[HSE06 hybrid DFT] triclinic GaKH4P4O14 (space group P-1): computed minimum direct band gap = 7.61 eV
[HSE06 hybrid DFT] LiSiB (space group F-43m): computed minimum direct band gap = 3.14 eV